DFT-r2SCAN predicts that tetragonal Hf-Fe-Cu compound HfFeCu₂ (P4̄m2) (remark: the magnetic order is undecided) has a net magnetization of 0.42 μB per atom.
r²SCAN+rVV10 predicts that orthorhombic Bi₂O(SO₂)S (Cmme) has a mean atomic volume of 17.2 Å3/atom.
r²SCAN+rVV10 gives monoclinic CuInXeBr₄ (P2/c) a formation enthalpy of -0.63 eV per atom.
DFT-r2SCAN gives orthorhombic Ti-Sn compound Ti₃Sn₈ (Pmmm) a calculated band gap Eg of 0.00 eV.
r²SCAN+rVV10 predicts that monoclinic RuSF₂ (P2₁) has a volumetric mass density of 4.88 g cm⁻³ and a cohesive energy of 4.33 eV per atom.
DD-r²SCANH predicts that orthorhombic PON (Cmcm) has a calculated band gap Eg of 2.35 eV.
In experiments on Ga2O3 (β, C2/m), the bulk modulus is 185 GPa (298 K, Voigt average of measured single-crystal stiffnesses). r²SCAN+rVV10 predicts that orthorhombic gallium oxide Ga₂O₃ (Cmc2₁) has a bulk modulus of 53 GPa.
DFT-r2SCAN predicts that rhombohedral Ta-Fe-Co compound Ta₂Fe₃Co (R3̄m) has a volumetric mass density of 12.39 g cm⁻³, a formation energy ΔEcp relative to the most competing phases of 55 meV per atom, a cohesive energy of 5.85 eV per atom and a N(EF) of 0.66 per eV per atom.